| Compound | Symmetry | System | Theory | Remark | Result |
|---|---|---|---|---|---|
| zinc aluminate (ZnAl$_{2}$O$_{4}$) | P$\bar{4}$2m, tetragonal | - | DFT-PBEsol | - | elastic stiffness c33 147.5 GPa; elastic stiffness c44 62.86 GPa; Poisson's ratio from the Hill-averaged bulk and shear moduli 0.310; longitudinal sound velocity v$_{l}$ (polycrystalline) 7.104 km s⁻¹; speed of sound (shear waves, polycrystal) 3.727 km s⁻¹; Debye temperature from elastic constants 546.7 K |
| Ta$_{2}$Nb$_{2}$Ru$_{5}$Co | P$\bar{1}$, triclinic | - | DFT-PBEsol | doubtful: it relaxed to a cell whose proportions differ from the given one's by over 8% | formation enthalpy -0.2 eV per atom |
| AlB$_{6}$As$_{7}$ | R3, rhombohedral | - | SOGGA | - | calculated lowest direct band-gap energy E$_{dir}$ 2.051 eV |
| TiRu2MoN4 | P-3m1 | at 12 GPa | DFT-r2SCAN | - | unit-cell parameter a 2.846 Å; unit-cell edge length c 10.95 Å; ρ 8.696 g/cm3; nearest-neighbor distance averaged over all atoms 2.100 Å; smallest first-neighbour distance of molybdenum 2.130 Å; distance from molybdenum to the furthest atom in its first coordination sphere 2.130 Å |
| PbCd$_{3}$S$_{3}$Se | R3m, rhombohedral | at 4 GPa | DFT-PBEsol | - | volume per atom 26 A^3/atom |
| BaCaBiBr | R$\bar{3}$m, rhombohedral | on the lattice of BaCaSbBr | DFT-r2SCAN | - | elastic stiffness c13 22.89 GPa; elastic stiffness c33 42.16 GPa; elastic stiffness c44 19.81 GPa; Poisson's ratio from the Hill-averaged bulk and shear moduli 0.309; longitudinal sound velocity v$_{l}$ (polycrystalline) 3.175 km s⁻¹; speed of sound (shear waves, polycrystal) 1.671 km s⁻¹ |
| ordered TaW$_{0.8}$Mo$_{0.2}$ | P4/mmm, tetragonal | - | DFT-HSE06 | - | lowest zone-center optical phonon frequency (negative if imaginary) 31.90 cm-1 |
| SbAs$_{3}$Te$_{6}$ | P2$_{1}$/m, monoclinic | - | PET-MAD-S 1.6 (machine-learned potential) | - | Voigt–Reuss–Hill shear modulus 7.58 GPa; Young's modulus E in the Hill approximation 19.30 GPa; Poisson's ratio from the Hill-averaged bulk and shear moduli 0.272; longitudinal sound velocity v$_{l}$ (polycrystalline) 2.082 km s⁻¹; speed of sound (shear waves, polycrystal) 1.164 km s⁻¹; Debye temperature from elastic constants 120.3 K |
| AuSbSn | R-3m | on the lattice of CuSbSn | DFT-PBEsol | - | reflectivity R(λ = 589 nm) 72.62 %; refractive index at a wavelength of 589 nm 2.395; imaginary part of the refractive index at 589 nm 4.844; refractive index at a wavelength of 193 nm 0.827; imaginary part of the refractive index at 193 nm 2.100 |
| HfV$_{3}$S$_{5}$Te$_{3}$ | P3m1, trigonal | - | PBEsol+DMFT | - | long-time d-shell moment in the paramagnet (maximum over sites) 0.667 μB; largest instantaneous d-shell magnetic moment 1.940 μB; effective mass enhancement 1.561 |
| C$_{4}$H$_{5}$NO$_{4}$S | P$\bar{1}$, triclinic | -1% biaxial strain in the (100) plane | HISS | - | calculated lowest direct band-gap energy E$_{dir}$ 5.460 eV |
| ordered Mg$_{0.5}$Hg$_{0.5}$PbP$_{2}$ | I$\bar{4}$, tetragonal | - | rSCAN | doubtful: it includes the strain energy of another functional's geometry | formation enthalpy 0.0 eV per atom |
| LiTaO2 | R3m | - | TASK | - | calculated band-gap energy 2.3 eV |
| H$_{2}$Ca$_{2}$O$_{3}$ | P$\bar{3}$m1, trigonal | -1.6% uniaxial strain along [11-20] | rev-vdW-DF2 | - | median photon energy hν for optical transitions 9.547 eV; elastic strain energy 1.259 meV per atom; applied uniaxial stress (σ > 0 for tension) -1.860 GPa |
| ordered Sr$_{0.5}$Ca$_{0.5}$LaAgS$_{3}$ | Pm, monoclinic | - | AM05 | doubtful: it includes the strain energy of another functional's geometry | formation enthalpy -1.6 eV per atom |
| ordered ZrTa$_{1.5}$Nb$_{0.5}$N | P4mm, tetragonal | +0.8% biaxial strain in the (001) plane | DFT-HSE06 | - | calculated band-gap energy 0.0 eV |
| ScLaRu2O6 | C2/m | - | MACE-MPA-0 (machine-learned potential) | - | volume per atom 12 A^3/atom |
| LaMn$_{2}$SiN | Cmcm, orthorhombic | -1.5% uniaxial strain along [100] | PBEsol+DMFT | - | long-time d-shell moment in the paramagnet (maximum over sites) 3.518 μB; largest instantaneous d-shell magnetic moment 3.733 μB |
| Cs$_{4}$HgP$_{2}$ | R$\bar{3}$m, rhombohedral | - | vdW-DF-cx | - | formation enthalpy -0.6 eV per atom |
| HfTi2Cr2N5 | R3m | +1.6% biaxial strain in the (0001) plane | DFT (LDA) | - | magnetic moment 0.5 μ_B/atom |
| VPd$_{4}$Au$_{3}$ | Fmmm, orthorhombic | - | DFT-r2SCAN | - | calculated band-gap energy 0.0 eV |
| PbFe$_{2}$Cl$_{6}$ | P$\bar{3}$1m, trigonal | on the lattice of PbMn2Cl6 | DFT-PBEsol | - | density of electronic states g(E) within roughly 0.2 eV on either side of the Fermi level 1.098 states/eV per atom; spin polarisation near the Fermi level -100 %; highest spin moment of any atom 3.487 μB |
| ZrRuSi | Pnma | - | DFT-HSE06 | - | density of electronic states g(E) within roughly 0.4 eV on either side of the Fermi level 0.229 states/eV per atom; total-energy difference E − E_P$\bar{6}$2m -6.55 meV per atom |
| Hg2Mg5S4Se3 | R3m | - | DFT-r2SCAN | - | formation enthalpy -1.2 eV per atom |